Compound, Symmetry, System, Method, Remark, Result
amorphous InGaZnO4 of low density (4.75 g/cm³), -, "O atom (neighbours Ga at 1.83 Å (which has 4 O), Ga at 1.84 Å (4 O), Zn at 1.99 Å (4 O)), defect-free, quenched sample 1, 1 eV broadening, energy scale calibrated to ZnO's measured peak", LAK with a full core hole on r2SCAN geometries, not checked against measurements; a learned potential made the glass, σ_peak of the O K-edge absorption (single peak) 1.17 Mb
amorphous In-Zn oxide (In:Zn = 1:5), -, "Zn atom (bonded to 4 O at 1.92 to 2.12 Å) (the lower in coupling of 2 such), defect-free, quenched sample 1", LAK on r2SCAN geometries, "such values missed their lab check; a learned potential made the glass; the sign means little, as η is near 1", ⁶⁷Zn quadrupolar coupling constant C_Q -19.1 MHz
hydrogenated amorphous SiCN with 39 atomic percent hydrogen (simulated as Si36N22C28H54), -, "reaction Si-N + HCl → Si-Cl + H-N of one molecule with one Si-N bond, at one 1.77 Å bond picked as typical, with the attacked Si bonded to 1 N and 3 C, and the leaving N to 3 Si at angles of 113° and 119° to the bond", transition-state theory on r2SCAN+rVV10, "not checked against measurements; the glass is a bond-switching model; the highest of 2 saddles; rough, as the saddle's unstable mode wasn't resolved; no tunnelling or back reaction", pre-exponential factor including the ZPE term at 900 °C (log10 of the value in s⁻¹) 10.6
gas-phase dissociative attachment (e + MgI(NH2) → NH2⁻ + MgI), -, -, ωB97M-V//ωB97X-D3(BJ), not checked against measurements, minimum energy thermochemically required for the reaction at 0 K 2.91 eV
"V_O defect in amorphous Ga-Zn oxide, Ga/Zn = 5/1", -, 174-atom sample no. 4, HSE06 (relaxed in HSE06), a learned potential made the glass; not checked against measurements, "E_m (long-range, from the deepest site), q = +2 1.40 eV"
formation of [Au(C3H4N2)(H2O)3]³⁺ from [Au(H2O)4]³⁺ and C3H4N2 in water with loss of H2O, -, "ligand, in any protonation state: imidazole", ωB97M-V/SMD//B3LYP-D4 with 12 explicit outer waters, this method missed its lab check; the method's mean absolute error on like measurements is 1.8 log units, "log₁₀ K_bind (25 °C) 13.2; standard free energy of reaction (ΔG°_r, 25 °C) -75.6 kJ/mol"
dissociation of adsorbed EtCp into cyclo[C(CHCH3)CHCHCHCH]* and H* on the Mo(110) surface, -, -, rev-vdW-DF2, this method missed its lab check, "E_TS − E_IS, with the adsorbed reactant as initial state 0.12 eV"
ZrIn3, "I4/mmm, no. 139", -, r2SCAN + Boltzmann transport with electron-phonon scattering, this method missed its lab check on Hall coefficients for a constant mean free path; so anisotropic that a polycrystal's value can lie far from the mean, "weak-field ordinary Hall coefficient at 295 K with the magnetic field along the a axis -4.52 ×10⁻¹⁰ m³/C; low-field ordinary R_H (295 K, H ∥ c) -2.02 ×10⁻¹⁰ m³/C; direction-averaged ordinary low-field Hall coefficient R_H at 295 K (negative for electrons) -3.69 ×10⁻¹⁰ m³/C; phonon-limited Hall mobility at 295 K from direction-averaged transport coefficients 23 cm²/Vs"
"In-Ga-Zn oxide (amorphous, 5:1:6 metal atomic ratio)", -, "In atom (neighbours O at 2.09, 2.12 and 2.13 Å; nearest metal Zn at 2.94 Å; 2.29 Å from the defect) with the most spin in its sphere at an O vacancy holding one H (charge 0; as H on metal; the missing O was bonded to 2 In and 2 Zn; nearest metals Zn at 1.9 Å, Zn at 2.1 Å, In at 2.1 Å, In at 2.3 Å and In at 3.7 Å)", r2SCAN meta-GGA, a learned potential made the glass; this form is never the stable one in HSE06, s contribution to the local spin moment in the PAW sphere 0.057 electrons; p spin population ρ_p inside the atom's PAW sphere 0.054 electrons; atomic d spin population ρ_d within the PAW radius 0.004 electrons
Pt, "Fm-3m, no. 225", Cr on a lattice site (Cr(Pt)), DFT (PBEsol), this method missed its lab check, "formation energy relative to the unstrained crystal at -1.5% hydrostatic volume strain -76 meV; formation energy relative to the unstrained crystal at +1.5% hydrostatic volume strain 68 meV; formation energy shift under -2% in-plane biaxial strain on (111) -57 meV; formation energy shift under +2% in-plane biaxial strain on (111) 90 meV; formation energy change ΔE_form (uniaxial stress ∥ [100], -1% strain) -8 meV; formation energy change ΔE_form (uniaxial stress ∥ [100], +1% strain) 9 meV"
bixbyite In2O3, -, "substitutional Si on the In site (Si(In)), in its lowest form at each charge", r2SCAN meta-GGA, not checked against measurements, "lowest eigenvalue of the elastic dipole tensor in charge state +1, with the Fermi level at the VBM (positive for lattice expansion) -18.1 eV; intermediate principal value of the force dipole tensor (elastic dipole, positive for dilation of the crystal) in the +1 charge state, E_F at the valence band top -18.1 eV; largest eigenvalue of the defect force-dipole tensor at charge +1, with the Fermi level at the valence band edge (positive when the defect expands the lattice) -13.6 eV"
Hf2S, P63/mmc, r2SCAN structure, DFT (PBEsol), -, Sharvin conductance per unit area through the (0001) plane 0.278 ×10¹⁵ S/m²; Sharvin conductance per unit area through the (10-10) plane 0.327 ×10¹⁵ S/m²; Sharvin conductance per unit area through the (11-20) plane 0.330 ×10¹⁵ S/m²; Sharvin conductance per unit area through the (10-11) plane 0.330 ×10¹⁵ S/m²
gas-phase reaction WF6 + SiH(OSiH3)3 → W(Si(OSiH3)3)F5 + HF, -, second reactant: a molecular model of a hydride; surface modeled: silica, ωB97X-D3(BJ), -, 298 K reaction entropy at 1 bar -13.8 J/(mol K); ZPE contribution to the enthalpy of reaction -1.8 kJ/mol
ordered Sc0.125Al0.875N, "Cm, no. 8", "substitutional Co on the Al site (Co(Al)), an ordered alloy, on the 2a site with 4 N neighbours at a mean 1.91 Å, with the pure elements as reservoirs", r2SCAN with HSE06 band edges, not checked against measurements, defect formation energy at mid-gap 4.21 eV; ground-state defect charge for E_F − E_V = E_g/2 -1 e
the gas-phase reaction AlCl2(SH) → AlCl2 + SH, -, -, a collision-limit estimate on PBE0-D3(BJ), not checked against measurements, log10 of an upper bound on the high-pressure rate constant in s⁻¹ at 200 °C -24.3; log10 of an upper bound on the high-pressure rate constant in s⁻¹ at 300 °C -17.0; log10 of an upper bound on the high-pressure rate constant in s⁻¹ at 400 °C -11.9
Au, Fm-3m, "jump of one solute Ga atom into a neighboring Au vacancy, 2.92 Å jump with fractional vector 0, 0.5, 0.5", r2SCAN + a wind-force scattering model, this method missed its lab check, "electron-wind parameter K = ρZ_wind for I ∥ jump vector, counted negative when the wind drives the atom along the electron flow -211 μΩ-cm"
Ge(100)-(2×1) with one H on each dimer atom and adsorbed O3, -, "coverage 0.78 per nm², intact", HSE06-D3//r2SCAN+rVV10, "not checked against measurements; at best metastable, as a reacted form is lower in r2SCAN+rVV10; a bond of the surface opens", E_ads (negative for stable adsorption) -2.08 eV
structurally rearranged OH-functionalized amorphous Al2O3 that has adsorbed 7.2 HF molecules per square nanometer, -, 1.11 nm² cell, r2SCAN+rVV10, "a rebuilt layer, which a real surface needn't reach; from a provisional projection; one patch of a glass that a learned potential made", mean F-Al ICOHP for added F bonded to 1 Al -6.91 eV; average covalent bond order ICOBI between F and Al for newly added F bonded to 1 Al 0.54
vacancy of oxygen at the 180-degree domain wall on (110) in polar orthorhombic (Pca21) Hf0.5Zr0.5O2, -, "with the tetragonal pattern reversed and the polar layers in register, cations ordered in planes that alternate along c, charge +2, defect at (0.25, 0.75, 0.25) of the non-polar parent's cell, 3-fold O site, one defect per 74 Å² of wall", HSE06 on r2SCAN+rVV10 geometries, "not checked against measurements; uncorrected for its images' field, which can attract the wall", "defect binding energy at the domain wall, where positive values favour binding 0.926 eV; abs(ΔE) between the two domains 0.002 eV"
otherwise clean Si(001)-2×1, -, "reaction CH(CH3)2* → H* + C3H6(g) (β-hydride elimination; the group's β H atom goes to a surface Si atom that is two bonds from its site) at the two atoms of one dimer (Si-CH(CH3)2 and Si-H), 2.36 nm² cell", r2SCAN+rVV10, "a state with two lone dangling bonds may have a lower, spin-polarized form", "ZPE contribution to the reaction energy, taken to the separated products -0.17 eV"
dissociative electron attachment to gas-phase Ir(O)H yielding O⁻ and IrH, -, -, ωB97M-V//ωB97X-D3(BJ), not checked against measurements, minimum energy thermochemically required for the reaction at 0 K 3.01 eV
dissociation of adsorbed HCOO into adsorbed CO2 and H on W(110), -, -, RPBE//rev-vdW-DF2, not checked against measurements, "reaction energy relative to isolated adsorbed species, without coadsorbate interactions -0.30 eV"
YAl3N4, "Cm, no. 8", "substitutional C on the N site (C(N)), an ordered alloy, on the 2a site with 2 Al + 2 Y neighbours at a mean 1.99 Å", HSE06 hybrid DFT, this charge state isn't settled, "r_min(C–Al), charge state q = 0 1.93 angstrom; C displacement from the ideal lattice site, charge state 0 0.04 angstrom; r_min(C–Al), charge state q = -1 1.89 angstrom; C displacement from the ideal lattice site, charge state -1 0.11 angstrom"
gas-phase reaction SnH3(nPr) → SnH3 + nPr, -, -, a collision-limit estimate on CCSD(T)//PBE0-D3(BJ), not checked against measurements, log10 of an upper bound on the high-pressure rate constant in s⁻¹ at 200 °C -11.5; log10 of an upper bound on the high-pressure rate constant in s⁻¹ at 300 °C -6.2; log10 of an upper bound on the high-pressure rate constant in s⁻¹ at 400 °C -2.5
vapor-phase ligand metathesis of GeH4 with SiH3N(CH3)2 giving GeH3N(CH3)2 and SiH4, -, -, ωB97M-V//ωB97X-D3(BJ), -, κ_Eck at 100 °C for the highest-lying TS 1.1; κ_Eck at 200 °C for the highest-lying TS 1; κ_Eck at 300 °C for the highest-lying TS 1; κ_Eck at 400 °C for the highest-lying TS 1
Ru(0001) (clean surface), -, "reaction HfCpCl3 → C5H4Cl3Hf* + H* (by C-H scission; HfCpCl3 = trichloro(cyclopentadienyl)hafnium), 1.01 nm² cell", rev-vdW-DF2//r2SCAN+rVV10, r2SCAN+rVV10 missed its lab check on barriers; the adsorbed molecule has a nearly broken bond, activation barrier from the adsorbed state 1.07 eV
OH-terminated amorphous SiO2 (4.1 OH nm⁻²), -, "inhibitor layer of hexamethyldisilazane (bound by SiMe3(NHSiMe3) + H* → SiC3H9* + SiC3H11N), 1.45 nm² cell, 0.7 molecules per nm²", r2SCAN+rVV10, one patch of a glass that a learned potential made; the slab has a lower form, θ_vdW 0.20; maximum pinhole diameter 10.1 angstrom; average adsorbate height above the surface (to the top atom of each molecule) 2.8 angstrom
180°-twisted HfSe2 bilayer with AbC AcB stacking, -, "sites lettered from the bottom, anions in capitals", rev-vdW-DF2, not checked against measurements; sensitive to the choice of valence shells, d_int (distance between the layers' facing atomic planes) 3.108 angstrom
MgO, Fm-3m, "C on O's site, charge +3, spin 1/2, about Cs symmetry, nucleus: O with 1 C at 1.43 Å and 5 Mg at 2.11 to 2.41 Å, 1.43 Å from the atom with the most spin, mean of 2 alike", HSE06 hybrid DFT, this charge is never the stable one, isotropic part of the ¹⁷O hyperfine tensor -14.7 MHz; ¹⁷O anisotropic HFCC A_aniso (A∥ = A_iso + 2A_aniso) -18.1 MHz; electric quadrupole interaction constant eQV_zz/h of O-17 -8.28 MHz; EFG asymmetry parameter η 0.33; spin density integrated over the atom's Voronoi cell 0.099 electrons; atomic s spin population ρ_s (PAW sphere) 0.002 electrons
tetragonal (P42/nmc) ZrO2 co-doped with 6.25 at.% Lu and 6.25 at.% Ta (cation basis), -, "stress-free, one quasi-random Zr28Lu2Ta2O64 cell", HSE06 on r2SCAN+rVV10 geometries, the same calculation in r2SCAN+rVV10 missed its lab check, relative energy with respect to the ferroelectric Pca2_1 phase 27.0 meV per formula unit
"bare, unpassivated (-111) surface of the monoclinic polymorph of HfO2", -, "Cl atom (bonded to Si; Cl-Si 2.12 Å) of intact adsorbed SiCl4, coverage 0.76 per nm²", PBEsol ΔSCF on r2SCAN+rVV10 geometries, "not checked against measurements; at best metastable, as a reacted form is lower", ΔE_B(Cl 2p3/2) relative to Si-bonded Cl in SiCl4 gas -2.88 eV
an extra In atom in amorphous WN, -, "relaxed from the largest voids, mean over sites", r2SCAN meta-GGA, not checked against measurements; a learned potential made the glass; the glass settled further at some sites, solution energy with bulk indium as the reference state 1.90 eV